First-principles data

Formula  Case  Functional  Remark  Result
near-interface C_O plus H in an a-SiO₂/a-InGaZnO₄ stack  4.0 Å into the a-InGaZnO₄ from interface 1  HSE06 hybrid DFT  one site in one model; the passivant doesn't stay bonded at the defect  net spin moment (charge state +7) 0.00 μB
interstitial C near the nitrided SiO₂/4H-SiC(112̄0) interface  in a-SiO₂, 0.9 Å from interface 2, bonded to 1 N when q = +2 and to 1 H + 1 O + 2 Si when q = -2  HSE06 hybrid DFT  one site in one model; the defect moves or rebonds away from this site  net spin moment (charge state -1) 1 μB; length of the C atom's shortest bond, to H (charge state -1) 1.077 Å; intrinsic atomic orbital (IAO) charge of the C atom (charge state -1) -0.30 e; largest Hirshfeld spin of one atom, on C (charge state -1) 0.56 μB